Computed values

* (0001) surface of β-Si3N4 with OH and NH coverages of 6.0 and 6.0 nm⁻², F atom (in HF, which has no bond to the surface; bonded to H; donating an H bond to O) of reacted F2 (split into HF (with H from the slab, with no bond to the surface) and F (on N)), θ = 0.67 nm⁻²: r²SCAN+rVV10 (remark: the surface is metastable, as it has a lower form; other products may be lower) bond length F-H 0.94 Å, hydrogen-bond length from H to its acceptor (donated to O) 1.74 Å, height above the adsorbate-free surface's top heavy atom 1.4 Å